First-principles data

Compound; Symmetry; System; Method; Remark; Result
(CH3)2NNH2* to N(CH3)2* + NH2* conversion on an acac-precovered Ir(111) surface (3.1 acac per nm²); -; 1.61 nm² cell, acac: acetylacetonate; optB88-vdW//rev-vdW-DF2; "the same calculation in rev-vdW-DF2 missed its lab check on clean surfaces' barriers; the layer has a lower arrangement that the search missed; the layer rearranges into a higher form than its reference, and a lower one may exist; the search may have missed a lower arrangement of the layer; any barrier to entering the layer is left out"; transition-state energy relative to the gas-phase reactant -0.14 eV
homogeneous gas-phase silylation step Ti(CH3)Cl3 + SiH2Cl2 → Ti(SiHCl2)(CH3)Cl2 + HCl; -; -; transition-state theory with Eckart tunneling on ωB97M-V//ωB97X-D3(BJ); not checked against measurements; "common logarithm of the limiting high-pressure reaction probability per collision at 100 °C -32.4; common logarithm of the limiting high-pressure reaction probability per collision at 200 °C -26.8; common logarithm of the limiting high-pressure reaction probability per collision at 300 °C -23.1; common logarithm of the limiting high-pressure reaction probability per collision at 400 °C -20.5"
baddeleyite-type HfO2; -; substitutional Si on the Hf site next to substitutional Al on the Hf site, charge 0, spin 1/2, about C1 symmetry, nucleus: O with 4 Hf at 2.14 to 2.32 Å, 2.49 Å from the atom with the most spin; HSE06; a lower, rearranged state exists; p-projected spin magnetization within the atom's PAW sphere 0.035 electrons
amorphous In-Ga-Zn-O (In:Ga:Zn = 1:3:6); -; "Ga atom (bonded to 4 O; 2.83 Å from the defect) at an O vacancy (charge 0; the missing O was bonded to 1 Ga and 2 Zn; nearest metals Zn at 1.3 Å, Ga at 1.6 Å, Ga at 2.8 Å, Zn at 2.9 Å and Zn at 3.4 Å)"; LAK on r2SCAN geometries; "such values missed their lab check; a learned potential made the glass"; ⁷¹Ga C_Q 11.2 MHz
shorted Hf0.5Zr0.5O2 FeCAP (Pca21 phase, (001) orientation) with RuAl(110) on both sides; -; 8 cation planes thick, ordered alloy, CsCl-type RuAl strained to fit the film, abrupt single-domain model, polarization counted from cubic fluorite, with 1 O added for each outermost cation at its top interface, polarized toward the top interface, planes counted from the interface that the polarization points away from; r2SCAN+rVV10; not checked against measurements; cation–anion polar displacement along the film normal in cation plane 8 0.20 angstrom
ZrO2; Pca21; polar orthorhombic phase (b < c < a), tension in the [001] direction, other stresses zero; r2SCAN; -; "length of the most stretched Zr–O bond at 0% tensile strain 2.158 angstrom; length of the most stretched Zr–O bond at 1% tensile strain 2.165 angstrom; length of the most stretched Zr–O bond at 2.5% tensile strain 2.183 angstrom; length of the most stretched Zr–O bond at 5% tensile strain 2.232 angstrom; length of the most stretched Zr–O bond at 6.2% tensile strain 2.279 angstrom; length of the most stretched Zr–O bond at 7.5% tensile strain 2.332 angstrom"
reaction HCOOH* → HCO* + OH* on Ru(0001) precovered with 1.3 dmpd per nm²; -; 1.59 nm² cell, dmpd: 2,4-dimethylpentadienyl; harmonic transition-state theory on RPBE//rev-vdW-DF2; -; "log10 of the rate constant of the forward reaction in s⁻¹ at 200 °C 6.1; log10 of the rate constant of the forward reaction in s⁻¹ at 300 °C 7.2; log10 of the rate constant of the forward reaction in s⁻¹ at 400 °C 7.9"
gaseous AgCl; -; name: silver monochloride; PBE0-D3(BJ)//ωB97X-D3(BJ); -; adiabatic EA 1.55 eV
β-Si3N4; P63/m; Al on Si's site next to a vacancy of N, on the N site with 3 Si neighbours at a mean 1.73 Å, net spin 0 μB at charge +2 and 1 μB at charge +1; r2SCAN; "one charge is never the lowest (negative U); this method missed its lab check"; "(+2/+1) defect level above the top of the valence band 0.67 eV; (+2/+1) defect level below the bottom of the conduction band 4.32 eV"
gas-phase negative ion formation via e⁻ + ZnCl(OAc) → Zn(OAc) + Cl⁻; -; -; CCSD(T)//ωB97X-D3(BJ); not checked against measurements; thermochemical threshold E_th(0 K) 0.99 eV
a-GaZnO (Ga:Zn = 5:1); -; "O atom (bonded to 2 Ga and 1 Zn; 3.86 Å from the defect) at interstitial H (charge -1; as H on metal; nearest metals Zn at 1.6 Å, Ga at 1.7 Å, Ga at 3.0 Å, Ga at 3.1 Å and Ga at 3.6 Å)"; LAK on r2SCAN geometries; "such values missed their lab check; a learned potential made the glass; usually not the lowest form at this charge"; ¹⁷O quadrupole coupling constant (C_Q) 3.83 MHz
α-cristobalite SiO2(101) with 4.9 single silanols per nm²; -; "O atom (in C3H9O4Si; bonded to O and Si; accepting an H bond from O) of the adsorbed product of the step O-SiHMe(OEt)* + O3 → O-SiMe(OEt)(OOOH)* (earlier: SiHMe(OEt)2 binds at O-H and loses OEt as EtOH), coverage 0.61 per nm²"; PBEsol ΔSCF on r2SCAN+rVV10 geometries; "its lab check passed, but had no case like this; the product may have lower forms; less sure, as electrons probably drifted into a level that the hole pulls down"; "O 1s binding energy (referenced to the vacuum level of the adsorbate-free surface, calibrated to one measured line) 538.76 eV; XPS chemical shift of O 1s from the substrate component 0.82 eV"
HfO2/SiO2 on Si0.75Ge0.25(001) strained to Si; -; "Si atom (bonded to 1 O at 1.62 Å, 1 F at 1.78 Å, 1 Si at 2.35 Å and 1 Ge at 2.44 Å; bonded to the added F; 0.3 Å into the Si0.75Ge0.25 from the Si0.75Ge0.25/SiO2 interface at the channel's upper face) at an O vacancy with added F (charge +1; at the Si0.75Ge0.25/SiO2 interface at the channel's upper face) in a stack"; HSE06 ΔSCF; "atoms' shifts narrowly missed their lab check; one small model of the interface; the alloy is an ordered stand-in; the frozen core made Si's shifts 12% too large in test molecules"; ΔE_B(Si 2p) relative to the same atom in the defect-free system 1.10 eV
Al2Pt; Fm-3m; suspended (110)-oriented film, 2.92 nm in thickness,, at 300 K, for charge transport in the [1-10] direction in a slab of 14 atomic planes; r2SCAN; not checked against measurements; "G_ball/W (ΔE_F = -0.2 eV) 26.1 G₀/nm; G_ball/W (ΔE_F = -0.1 eV) 26.6 G₀/nm; G_ball/W (ΔE_F = +0.1 eV) 25.9 G₀/nm; G_ball/W (ΔE_F = +0.2 eV) 26.6 G₀/nm"
Si-site C near the boundary between SiO2 and polar-face 4H-SiC; -; amorphous SiO2 on 4H-SiC(000-1) (C face), interface no. 2, 1.3 Å from the interface into the SiO2, site with 4 O nearest neighbours; r2SCAN; "one site in one model; includes a wider rearrangement of the stack; involves a charge that breaks a bond of the interface's own; the same calculation in HSE06 missed its lab check"; E(0/-2) − E_V in terms of the 4H-SiC valence band edge 1.96 eV
chlorinated α-Al2O3(0001) surface holding 5.1 bridging OH and 5.1 terminal Cl per nm²; -; "surface Cl atom (bonded to Hf of the adsorbate; accepting an H bond from O; level with the adsorbate-free surface's top heavy atom) beside the adsorbed product of the step O-H* + Hf(NEtMe)4 → O-Hf(NEtMe)3* + HNEtMe, θ = 0.73 nm⁻²"; r2SCAN ΔSCF on r2SCAN+rVV10 geometries; "its lab check passed, but had no case like this; the product may have lower forms"; Cl 2p3/2 binding energy (referenced to the vacuum level of the adsorbate-free surface, calibrated to one measured line) 205.14 eV